Computed values

Compound	Case	Theory	Remark	Total net spin on lanthanum atoms [electrons]	Total net spin on oxygen atoms [electrons]	Total net spin on silicon atoms [electrons]	Total net spin on strontium atoms [electrons]
A-type La2O3	silicon replacing lanthanum complexed with strontium replacing lanthanum (SiLa–SrLa), defect charge +1, electron spin 1/2, point symmetry ~C1	r2SCAN on HSE06 geometries	a lower, rearranged state exists	-0.01	1.01	0.00	0.00